InGaZnO4 (space group P2/m), Hg on Ga's site, Ga and Zn ordered in rows, charge 0, spin 1/2, about Cs symmetry, nucleus: Ga with 5 O at 1.90 to 2.02 Å, 1.93 Å from the atom with the most spin by HSE (remark: the isotropic part lacks core polarization) -> A<sub>iso</sub>(⁶⁹Ga) -43.1 MHz, b(⁶⁹Ga) (axial hf term, A∥ = a + 2b) -0.40 MHz
wurtzite gallium(III) nitride (space group #186), Ga vacancy adjacent to a H interstitial, charge +1, spin 3/2, about Cs symmetry, nucleus: Ga with 4 N at 1.93 to 1.95 Å, 1.94 Å from the atom with the most spin, mean of 2 alike by PBEsol on HSE06 geometries (remark: a state with opposed spins is lower; the ground state is unsure; the isotropic part lacks core polarization) -> A<sub>iso</sub>(⁶⁹Ga) -28.0 MHz, b(⁶⁹Ga) (axial hf term, A∥ = a + 2b) -0.55 MHz
beta-gallia, N-on-O substitution adjacent to the Ga vacancy, charge +3, spin 1/2, on the Ga site with 4 O at a mean 1.84 Å and the O site with 3 Ga at a mean 1.91 Å, about Cs symmetry, nucleus: Ga with 5 O at 1.89 to 2.03 Å, 3.27 Å from the atom with the most spin, mean of 2 alike by HSE (remark: the isotropic part lacks core polarization) -> A<sub>iso</sub>(⁶⁹Ga) 6.08 MHz, b(⁶⁹Ga) (axial hf term, A∥ = a + 2b) 1.33 MHz
zincblende gallium(III) arsenide, Ga vacancy adjacent to a H interstitial, charge -1, spin 1/2, about Cs symmetry, nucleus: Ga with 4 As at 2.46 to 2.49 Å, 2.47 Å from the atom with the most spin, mean of 2 alike by DD-PBE0 on HSE06 geometries (remark: probably depends on the cell's size; the isotropic part lacks core polarization) -> A<sub>iso</sub>(⁶⁹Ga) 15.3 MHz, b(⁶⁹Ga) (axial hf term, A∥ = a + 2b) 8.73 MHz